## amorphous indium gallium oxide with an atomic In:Ga ratio of 1:2, Ga atom (bonded to 4 O; 3.23 Å from the defect) at interstitial H (charge -1; as a hydroxyl; nearest metals Ga at 2.4 Å, Ga at 2.5 Å, Ga at 2.8 Å, In at 2.9 Å and In at 3.2 Å)
r²SCAN results
remark: such values missed their lab check; a learned potential made the glass; metals trap two of the electrons, and in HSE06 such forms are almost never as stable as charge +1; includes a lasting rearrangement of the glass
C_Q (e²qQ/h) of ⁷¹Ga: -13.6 MHz
η (EFG): 0.65

## amorphous indium gallium oxide with an atomic In:Ga ratio of 1:5, Ga atom (bonded to 4 O at 1.80 to 1.94 Å) (the higher in coupling of 2 such), pristine structure from quench run 5
LAK on r²SCAN geometries results
remark: such values missed their lab check; a learned potential made the glass
C_Q (e²qQ/h) of ⁷¹Ga: 22.8 MHz